Simulation summary

With r²SCAN, we obtain for w-BN (P63mc, No. 186) (+3% uniaxial strain parallel to [0001]) an effective mass of electrons of 0.41 m_e.